DFT results

PBEsol predicts that ZnSr₂NP (P2₁/m, #11) has a polycrystalline shear modulus in the Voigt-Reuss-Hill approximation of 35.84 GPa, a VRH Young's modulus of 89.57 GPa, a ν (Hill average) of 0.250, a longitudinal sound speed in the polycrystalline material of 4.898 km/s, a speed of sound (shear waves, polycrystal) of 2.829 km/s and an elastic Debye temperature θD of 337.9 K.
optB88-vdW predicts that a neutral magnesium-on-gold antisite defect in GaAu₂MgBa (I4̄m2, #119) (25-atom supercell) has a mean density of states in a window of roughly ±0.4 eV centred on EF of 0.537 states/eV per atom.
LDA gives zinc at the aluminum position (next to 5 As and 1 P) in Al₆GaP₃As₄ (C2/m, #12) (substitution level 1/18) a mean density of states in a window of roughly ±0.4 eV centred on EF of 0.393 states/eV per atom.
PBEsol gives the (100) surface of Nb8Au (I4/mmm) (19.3 Å film) a mean density of states in a window of roughly ±0.2 eV centred on EF of 1.054 states/eV per atom.
PBEsol predicts that the (110) surface of Nb3In (P4/mmm) (9.6 Å film) (remark: doubtful) has a mean density of states in a window of roughly ±0.2 eV centred on EF of 0.958 states/eV per atom.
WC gives a slab cut parallel to the (0001) plane of Au₄Nb (~12 Å thick ({111} of the parent cubic lattice), outermost Au replaced by Ni) an E_vac − EF of 4.93 eV.
r²SCAN gives manganese at the tantalum position (site 2 of 2) in Zn₃Ta (P6₃/mmc, #194) (substitution level 1/12) a substitution energy of 0.53 eV.
PBEsol predicts that Pt₄La₃Ge₂Si₂ (Immm, #71) has a mean density of states in a window of roughly ±0.4 eV centred on EF of 0.659 states/eV per atom.
PBEsol gives a Cu₂UP₂(112̄0) slab (P3̄m1, #164) (5.8 Å thick) a mean distance to the closest neighbouring atom of 2.354 Å, a z_max − z_min of the slab's atomic positions of 3.958 Å and a shortest nearest-neighbor distance of 2.240 Å.
r²SCAN gives an Ag₂SiS₃(100) slab (Cmc2₁, #36) (17.1 Å thick) a CBM depth below vacuum of 3.89 eV.
r²SCAN gives Pt₅Nb₃Ta (Imm2, #44) a mean density of states in a window of roughly ±0.4 eV centred on EF of 0.869 states/eV per atom and a ΔH_mix relative to Ta₄Pt₅ (I4/mmm) and Nb₄Pt₅ (I4/mmm) of -2.472 meV per atom.
r²SCAN gives the (11-20) surface of Tl2GeF6 (P-3m1) (11.6 Å film) a CBM depth below vacuum of 2.71 eV.